Computed values

| Compound | Symmetry | Theory | Total magnetic moment per atom [Bohr magnetons per atom] |
|---|---|---|---|
| NiLaSrO4 | Cmcm, orthorhombic | r²SCAN+U | 0.14 |